Calculated properties

At the r²SCAN level, Sc6S2OSe6 in No. 44 (-1.2% biaxial strain in the (001) plane) shows a total energy per atom referenced to zero strain of 0.841 meV/atom and an average of the two in-plane principal stresses (tension taken as positive) of -0.347 GPa. At the EAM (force field) level, CoPdNi4 in No. 12 (+3% uniaxial strain along [100], other dimensions held) shows a total energy per atom referenced to zero strain of 6.667 meV/atom and an axial stress under uniaxial loading (tensile positive) of 5.828 GPa. According to r²SCAN+SOC, Sn3Ge2Si7 in No. 156 (-1% biaxial strain in the (11-20) plane) has a total energy per atom referenced to zero strain of 2.543 meV/atom and an average of the two in-plane principal stresses (tension taken as positive) of -1.716 GPa. At the non-SCC DFTB (tight binding) level, keatite (SiO2) (+0.75% uniaxial strain along [001]) shows a total energy per atom referenced to zero strain of 0.032 meV/atom and an axial stress under uniaxial loading (tensile positive) of 0.109 GPa.